| Compound | System | Theory | Remark | Result |
|---|---|---|---|---|
| InF3(01-12) | ligand transfer F* + Zn(CH3)2 → CH3* + ZnF(CH3), which hands CH3 to a top In atom (originally bonded to 6 F), 1.17 nm² cell | HSE06-D3(BJ)//r2SCAN+rVV10 | r2SCAN+rVV10 missed its lab check on barriers; a barrierless path may exist; a lower path may exist; the product has a lower form; the saddle may be that of another motion | E_a,overall (largest rise from any state to a later one, incl. desorption) 2.06 eV |
| hydroxylated α-cristobalite SiO₂(101) (single silanols, 4.9 OH/nm²) | reaction O-In(acac)2* + H2O → O-In(OH)(acac)* + Hacac (co-reactant's ligand exchange; following O-H* + In(acac)3 → O-In(acac)2* + Hacac; the grafted In is bonded to one O and one OH of the surface), calculated in a cell of 1.63 square nanometers | r2SCAN+rVV10 | this method missed its lab check on barriers; a higher saddle may lie on the way; a lower path may exist; the path ends above the lowest product, and the step's own rise may be far lower | overall ΔE‡ including the desorption step (greatest rise from any state to any that follows it) 2.46 eV |
| MgF₂(110) surface | ligand transfer F* + SiBr4 → Br* + SiFBr3, which hands Br to a top Mg atom (originally bonded to 5 F), simulation cell with a 1.58 nm² cross-section parallel to the surface | HSE06-D3(BJ)//r2SCAN+rVV10 | r2SCAN+rVV10 missed its lab check on barriers; a more strongly bound state lies off this path | E_a,overall (largest rise from any state to a later one, incl. desorption) 0.73 eV |
| C diffusion toward the bulk at the Ti(0001) surface | carbon at 1.9 atoms per nm², moving from its lowest energy minimum at depths up to 2.15 Å to its lowest at depths of 2.15 to 4.3 Å | r2SCAN+rVV10 on rescaled rev-vdW-DF2 geometries | the same calculation in rev-vdW-DF2 missed its lab check; magnetic, but relaxed without spin; a whole plane shifted sideways, so it may depend on the slab's size | overall energy barrier without zero-point correction 1.45 eV |
| N migration toward the interior of TiSi at its Si/Ti-terminated (210) facet | axes b < c < a, the most weakly bound atom of an adsorbed layer of 5.1 N atoms/nm² (5 per cell), with the others left on the surface, from its most stable site up to 2.15 Å deep to that 2.15 to 4.3 Å deep | r2SCAN+rVV10 on rescaled rev-vdW-DF2 geometries | not checked against measurements | overall energy barrier without zero-point correction 1.77 eV |
| F outdiffusion at θ-CuAl₂(001) (Al termination) | 7 F adatoms per cell (9.6 nm⁻²), the most weakly bound one resurfacing from its preferred site at most 2.15 Å deep to its preferred surface site while the rest remain adsorbed | r2SCAN+rVV10 on rescaled rev-vdW-DF2 geometries | not checked against measurements; the layer reconstructs the surface, and other reconstructions may be lower; a whole plane shifted sideways, so it may depend on the slab's size; metastable, as a structure with a displaced host atom lies lower; the saddle leads to a state with a displaced host atom | overall energy barrier without zero-point correction 0.35 eV |
| β-Si₃N₄ (0001) slab, Si-H coverage 6.0 nm⁻² and NH coverage 6.0 nm⁻² | etch step (*N)2(*NH)SiH + HF(g) + NH3(g) → (*N)(*NH)SiHF + *NH + NH3(g) (HF breaking the Si-N back bond (to *N), with NH3 as the proton's relay), computational cell spanning 1.50 nm² in the surface plane | r2SCAN+rVV10 | this method missed its lab check on barriers; a better way to the gas may need less | effective activation energy E_a,eff (largest rise from any state to any subsequent state, desorption included) 1.09 eV |